Simulation summary

Q: What does LAK on r2SCAN geometries give for an O atom (bonded to 3 In and 1 Zn; 2.58 Å from the defect) at an O vacancy holding one H (charge +1; as H on metal; the missing O was bonded to 2 Ga and 1 Zn; nearest metals Ga at 1.8 Å, Ga at 2.0 Å, Zn at 2.7 Å, Zn at 2.9 Å and Zn at 3.2 Å) in a-InGaZnO$_{4}$ obtained at a quenching rate of 3 K ps⁻¹ (remark: such values missed their lab check; a learned potential made the glass)?
A: The quadrupole coupling C_Q of ¹⁷O is 1.71 MHz.